TiRu5 (Amm2) by r²SCAN+D3(BJ)-ATM+SOC => average DOS within approximately ±0.4 eV of the Fermi level 1.076 states/eV per atom
trigonal GaAlNP (P3m1), uniaxial [11-20] strain of -2.25% by DFT-LDA (remark: without LO-TO splitting) => maximum zone-center phonon frequency (no LO-TO splitting) 720 cm-1
tetragonal LiHf$_{2}$Ti (P4/mmm) by DFT (PBEsol) => Debye characteristic temperature from elastic data 250.1 K
orthorhombic NbW$_{3}$CN$_{3}$ (Amm2) by r²SCAN+SOC => computed bandgap energy 0.00 eV
orthorhombic MgHgZnTe$_{3}$ (Pmm2) by DFT (r2SCAN) => cell parameter a 4.500 angstrom, b-axis length 4.509 angstrom, lattice constant c 19.22 angstrom, density ρ 5.732 g/cm^3, nearest-neighbor distance averaged over all atoms 2.737 angstrom
CuAg (Fd-3m), on the lattice of PdAg by DFT (PBEsol) => electrical resistivity at 300 K 4.7 micro-ohm cm
monoclinic Cs$_{2}$PuBr$_{5}$Cl (Cm) by DFT (PBEsol) (remark: doubtful: the gap is so narrow that the bands may be inverted) => hole effective mass m$_{h}$* harmonically averaged over directions 3.631 m_e
V6WO12 (R-3) by PET-OMat-S (machine-learned potential) => mean atomic volume 10.8 Å³/atom